{"formula": "tetragonal Cd2La3In", "sg": "P4/mmm", "xc": "r²SCAN", "remark": "doubtful: the average over energy may be far from the value at the Fermi level itself, and can even change the other way", "electronic density of states near the Fermi level (within about 0.2 eV) [states/eV per atom]": 1.201}
{"formula": "monoclinic ordered CsK0.5Rb0.5AuP", "sg": "Pm", "case": "under 8 GPa pressure", "xc": "HSE06", "remark": "without LO-TO splitting", "highest Γ-point phonon frequency [1/cm]": 358}